formula, symmetry, system, method, remark, photon energy at α = 1 × 10⁴ cm⁻¹ [eV]
Sr3TiO5, I4/mcm, "gap: own, wavelength: 589, thickness: 500", "r2SCAN with independent particles and r2SCAN's gap, where absorption reaches 1 per μm", 0.34 eV above the gap, 3.81
CuInTeS, #24, -, "r2SCAN with independent particles and HSE06's gap, where absorption reaches 1 per μm", -, 1.05
Pb2Pa2O7, Cmmm, "gap: HSE06, wavelength: 589, thickness: 500", "r2SCAN with independent particles and HSE06's gap, where absorption reaches 1 per μm", "by direct transitions alone, 0.89 eV above the indirect gap", 4.10
La2Sn2O7, Fd-3m, "gap: HSE06, wavelength: 589, thickness: 500", "r2SCAN with independent particles and HSE06's gap, where absorption reaches 1 per μm", 0.49 eV above the gap, 4.89